Formula, Space group, Case, Functional, Remark, Result
Zr₄PdHg, No. 123, -, PBEsol, -, volume per atom 20.6 Å³ per atom
ordered ZnS₀.₇₅Te₀.₂₅, No. 156, -, PBEsol, -, incompressibility 68 GPa
ZrSn₃SSe₇, No. 156, -, rVV10, -, incompressibility 35 GPa
PdAgO₂, No. 53, -, SCAN+rVV10, -, DOS near EF (about ±0.2 eV) 0.471 states/eV per atom
ScAu₂Cd, No. 225, lattice fixed to that of CeAu₂Cd, HSE06, -, calculated band-gap energy 0.00 eV
Li₂InGaSe₄, No. 82, -, PBEsol, -, "elastic constant C13 31.64 GPa; elastic constant C33 50.72 GPa; elastic constant C44 22.69 GPa; Poisson's ratio (Hill) 0.316; speed of sound (longitudinal, polycrystalline) 3.570 km s⁻¹; S-wave velocity of the polycrystalline material 1.852 km s⁻¹"
CuIn₃P₂S₂, No. 115, -, r2SCAN, doubtful: the gap is so narrow that the bands may be inverted, harmonic average of the effective mass of holes over crystal directions 0.241 m_0
InRu2Al3, P4/mmm, -, r2SCAN, -, volume per atom 15.1 Å³ per atom
SrCa2As2, P-3m1, -, optB88-vdW, -, Debye temperature from elastic wave velocities 269.4 K
Mg4Sn3GeSb8, P1, -, SOGGA, -, calculated Eg^dir 0.390 eV
MgSc₂Zr, No. 99, -, LDA, -, DOS near EF (about ±0.2 eV) 1.277 states/eV per atom; mean Fermi velocity ⟨vF⟩ 1.971 10⁵ m/s
GeSn6C, P3m1, "+2.4% biaxial strain in the (0001) plane, other dimensions held", r2SCAN, -, DOS near EF (about ±0.2 eV) 0.294 states/eV per atom; energy relative to the unstrained structure 11.03 meV atom⁻¹; half-trace of the in-plane stress tensor (compression negative) 2.464 GPa
AuCu₄In₂Sn, No. 25, -, r2SCAN, -, density 9.183 g cm⁻³; mean distance to the closest neighbouring atom 2.562 Å; lattice constant a 4.181 Å; b-axis length 4.951 Å; cell length c 6.985 Å; average distance d_avg from Sn to the 6 nearest atoms 2.684 Å
Hf₃TaCN₃, No. 123, -, MACE-MPA-0 (machine-learned potential), -, "elastic constant C44 129.5 GPa; Poisson's ratio (Hill) 0.288; speed of sound (longitudinal, polycrystalline) 6.082 km s⁻¹; S-wave velocity of the polycrystalline material 3.318 km s⁻¹; Debye temperature from elastic wave velocities 487.3 K"
CoMo₃, No. 71, -, PBEsol, -, magnetic moment 0.31 μB/atom
RbAgGaF₆, No. 5, -, PBEsol, -, formation energy from the elements -2.17 eV atom⁻¹
Ir₂CuNiAl₄, No. 21, -, PBEsol, -, volume per atom 13.1 Å³ per atom
In5NP4, I-4, -, GFN1-xTB (tight binding), -, "elastic constant C44 33.10 GPa; Poisson's ratio (Hill) 0.328; theoretical Vickers hardness (Hv, empirical model) 3.920 GPa; speed of sound (longitudinal, polycrystalline) 4.584 km s⁻¹; S-wave velocity of the polycrystalline material 2.320 km s⁻¹; Debye temperature from elastic wave velocities 266.5 K"
MgCdHgSe3, P3m1, -, PBEsol, -, formation energy from the elements -0.65 eV atom⁻¹
CsSrCO₃F, No. 187, -, PBEsol, -, ε(0) 7.3
AgBiSF₂, No. 63, -, PBEsol, without LO-TO splitting, highest Γ-point phonon frequency 390 1/cm
CrMo₄, No. 166, -, PET-OMat-S (machine-learned potential), -, G_VRH 104.9 GPa; isotropic Young's modulus in the Voigt–Reuss–Hill (VRH) scheme 274.7 GPa; elastic constant C11 373.7 GPa; elastic constant C12 165.1 GPa; elastic constant C13 179.7 GPa; elastic constant C33 360.3 GPa
BaBe₂P₂, No. 164, -, PBEsol, -, lowest q = 0 optical phonon frequency ν_opt (minus sign if imaginary) 82.72 1/cm
VCr₇, No. 139, -, HSE03, -, calculated band-gap energy 0.00 eV
NaAgTe, No. 67, -, WC, -, calculated Eg^dir 2.233 eV
SnZr₃SeTe₇, No. 6, -, rVV10, without LO-TO splitting, highest Γ-point phonon frequency 217 1/cm
zinc-blende AlN, -, biaxially strained by +1% in the (001) plane, PBEsol, -, energy relative to the unstrained structure 1.691 meV atom⁻¹; half-trace of the in-plane stress tensor (compression negative) 2.585 GPa
AlB₃As₄, No. 160, external pressure of 4 GPa, r2SCAN, -, lattice constant a 3.483 Å; cell length c 34.99 Å; density 4.867 g cm⁻³; mean distance to the closest neighbouring atom 2.092 Å; smallest first-neighbour distance of boron 2.052 Å; maximum distance from B to its first-shell neighbors 2.119 Å
Pt₃Ni₂Au, No. 123, -, vdW-DF-C09, doubtful: it includes the strain energy of another functional's geometry, formation energy from the elements -0.02 eV atom⁻¹
AuGaTe2, I-42d, +1.2% uniaxial strain along [110], r2SCAN, -, lowest q = 0 optical phonon frequency ν_opt (minus sign if imaginary) 18.46 1/cm
AgBiSBr₂, No. 63, -, r2SCAN, -, formation energy from the elements -0.64 eV atom⁻¹
CuGaW2O6, R3, -0.8% biaxial strain in the (0001) plane, r2SCAN, without LO-TO splitting, highest Γ-point phonon frequency 675 1/cm